{"compound": "quartz (SiO2)", "space_group": "P3221, no. 154", "system": "complex of Zr incorporated on the Si sublattice and an interstitial Cu atom, in its lowest form at each charge", "method": "HSE06", "remark": "the supercell may bias an open shell's anisotropy; not checked against measurements", "slope of the formation energy with tensile biaxial strain in the (001) plane (charge +2, Fermi level at the valence band top) [meV/%]": -87, "slope of the formation energy with tensile strain under uniaxial stress along [100] (charge +2, Fermi level at the valence band top, minimum over orientations) [meV/%]": -114, "slope of the formation energy with tensile strain under uniaxial stress along [100] (charge +2, Fermi level at the valence band top, maximum over orientations) [meV/%]": 23}
{"compound": "m-ZrO2", "system": "complex of C incorporated on the O sublattice and Ge incorporated on the Zr sublattice, charge +1, spin 1/2, on the O site with 4 Zr at a mean 2.21 Å, about C1 symmetry, nucleus: Ge with 3 O at 1.78 to 1.81 Å and 1 C at 1.90 Å, part of the defect, 1.9 Å from the atom with the most spin", "method": "PBEsol on HSE06 geometries", "remark": "this charge is never the stable one", "quadrupole coupling eQVzz/h of ⁷³Ge [MHz]": 71.5, "net spin on the atom (in its Voronoi cell) [electrons]": 0.014}
{"compound": "tetragonal (P42/nmc) phase of HfO2 doped with Ca on 6.25% of cation sites, with 3.12% of the O sites vacant for charge compensation", "system": "clamped to the polar phase's (001) plane at 0% biaxial strain, in its own lowest orientation, one quasi-random Hf30Ca2O62 cell", "method": "PBEsol", "remark": "the same calculation in r2SCAN+rVV10 missed its lab check; the tetragonal cell is distorted, and is tetragonal only on average", "energy relative to the polar Pca21 film [meV per formula unit]": 1.7}
{"compound": "GaN(10-10), with one NH2 on each top Ga and one H on each top N, after adsorbing 8.1 HCl per nm²", "system": "0.99 nm² cell", "method": "rev-vdW-DF2//r2SCAN+rVV10", "shift of the vacuum level from the unmodified surface (against the potential deep in the slab) [eV]": 1.70}